Computed values

Mg substituting for Ca in Ca3YAu4 in Im-3m (1 in 12) was studied in vdW-DF3-opt1, where its DOS within ~0.4 eV of E_F equals 0.615 states/eV per atom.

Within DFT (PBEsol), substitutional indium on the zinc site (site 1 of 3) in Mg2Zn3Se2Te3 in Cm (1 in every 9 substituted) (remark: doubtful: the moment doesn't fit the electron count, so bands are partly filled on this k-mesh) is found to have a net spin magnetisation per cell of 0.692 μB and a maximum local spin moment of 0.139 μB.

Within r2SCAN meta-GGA, Pb substituting for Ag (next to 2 Ag, 6 Ca and 1 Sr) in SrCa3Ag4 in Pmm2 (1 in 16) is found to have a lattice parameter a of 4.162 Å, a b-axis length of 4.686 Å, a cell parameter along the c axis of 11.62 Å, an average bond length at the dopant site (9 nearest neighbors) of 3.214 Å and a per-atom volume change ΔV/V_0 of 1.153 %.

the Au3SbBi2 (100) surface in Cmcm (d_slab = 6.8 Å) was studied in AM05 (remark: doubtful: it includes the strain energy of another functional's geometry), where its surface energy γ equals 0.64 J m⁻².